Simulation summary

- TaGe (I41md): HSE12s V/N 17.7 A^3/atom
- BeZn3Te4 (P-4m2): DFT-r2SCAN calculated density 5.492 g/cm3, avg. NN distance r_NN 2.583 Å, unit-cell edge length a 4.237 Å, unit-cell edge length c 12.05 Å, mean distance d_avg of the 4 nearest atoms from the Be site 2.504 Å
- cubic spinel cadmium indium oxide, under biaxial strain of +2.4% in the (111) plane, other dimensions fixed: DFT-PBEsol E_strained − E_unstrained 15.16 meV/atom, average in-plane stress (σ_xx + σ_yy)/2 (tensile > 0) 6.921 GPa
- ScYPtGa (Amm2): DFT-HSE06 calculated electronic band gap 0.00 eV
- Zr3SeS2 (R32): WC calculated electronic band gap 0.00 eV
- MgLa2O4 (Imma): DFT-r2SCAN formation energy from the elements -3.29 eV atom⁻¹
- zinc blende magnesium selenide, +3% biaxial strain parallel to (001): DFT-PBEsol calculated electronic band gap 2.32 eV; vs experiment: unstrained MgSe (zincblende, F-43m): band gap = 4.0 eV
- Na5H4Cl (Immm): DFT-HSE06 formation energy from the elements -0.53 eV atom⁻¹